A substitutional Nb impurity at the Ti site (NbTi) in CuTiSb (P6_3/mmc, No. 194) (1 in every 12 substituted) was studied in PET-MAD-S 1.6 (machine-learned potential), where its substitution energy E_sub equals 0.75 eV.
Within PBEsol, a substitutional Nb impurity at the Sn site (NbSn) in SnSrN2 (P4/nmm, No. 129) (1 in every 8 substituted) (remark: doubtful: it includes the strain energy of another functional's geometry) is found to have a substitution energy E_sub of -3.12 eV.
Within PBE, a substitutional Se impurity at the As site (SeAs) (next to 3 Ga and 1 In) in ordered In0.75Ga0.25P0.5As0.5 (R3m, No. 160) (1 in every 8 substituted) is found to have a substitution energy E_sub of -0.01 eV.
Within LDA, a substitutional P impurity at the Te site (PTe) in BiSbSe2Te (R3m, No. 160) (1 in every 7 substituted) (remark: doubtful: it includes the strain energy of another functional's geometry) is found to have a substitution energy E_sub of 1.26 eV.
Within PBEsol, a substitutional Sr impurity at the La site (SrLa) in lanthanum hexaboride (Pm-3m, No. 221) (1 in every 8 substituted) is found to have a substitution energy E_sub of 0.86 eV.
Within LDA, Cl substituting for Se in Mg4TeSe3 (P-43m) (1 in 12) is found to have a substitution energy E_sub of 0.55 eV.
A substitutional Hg impurity at the Al site (HgAl) (site 1 of 5) in ordered AlAs0.8Sb0.2 (R3m, No. 160) (1 in every 20 substituted) was studied in LDA (remark: doubtful: it includes the strain energy of another functional's geometry), where its substitution energy E_sub equals 1.40 eV.
A substitutional Zr impurity at the Sc site (ZrSc) in Mo4TaSc (F-43m, No. 216) (1 in every 4 substituted) was studied in PBE, where its substitution energy E_sub equals -0.25 eV.
Within PBEsol, a substitutional In impurity at the Si site (InSi) (next to 4 Sn) in ordered Si0.5Sn0.25Ge0.25 (Pmm2, No. 25) (1 in every 12 substituted) is found to have a substitution energy E_sub of 0.55 eV.
A substitutional Au impurity at the Rh site (AuRh) in RhZr2 (I4/mcm, No. 140) (1 in every 8 substituted) was studied in r2SCAN, where its substitution energy E_sub equals 0.44 eV.
Within SevenNet-l3i5+D3(BJ) (machine-learned potential), a substitutional Y impurity at the Mg site (YMg) in ordered Mg0.5Zn0.5O (Pmc2_1, No. 26) (1 in every 8 substituted) is found to have a substitution energy E_sub of -0.77 eV.
Within LAK, a substitutional Al impurity at the Ge site (AlGe) (site 2 of 2) in Pt2Ge (P31m, No. 157) (1 in every 9 substituted) (remark: doubtful: it includes the strain energy of another functional's geometry) is found to have a substitution energy E_sub of -1.39 eV.
Within LDA, a substitutional N impurity at the Se site (NSe) (site 1 of 2) in ordered MoSSe0.5Te0.5 (P3m1, No. 156) (1 in every 6 substituted) is found to have a substitution energy E_sub of 0.78 eV.
A substitutional Ta impurity at the Ti site (TaTi) (site 2 of 2) in ordered TiSi0.75Ge0.25 (Fmmm, No. 69) (1 in every 16 substituted) was studied in r2SCAN, where its substitution energy E_sub equals 0.70 eV.
Within PBEsol, Mg substituting for Li (next to 1 Bi, 10 Li and 3 Sb) in Li6SbBi (R-3m) (under -0.5% of biaxial strain in the (0001) plane ({111} on the underlying cubic axes), 1 in 24) (remark: doubtful) is found to have a substitution energy E_sub of 1.20 eV.
A substitutional Se impurity at the N site (SeN) (site 2 of 4) in ordered Si0.5Ge1.5N2O (P1, No. 1) (1 in every 12 substituted) was studied in LDA (remark: doubtful: it includes the strain energy of another functional's geometry), where its substitution energy E_sub equals 4.04 eV.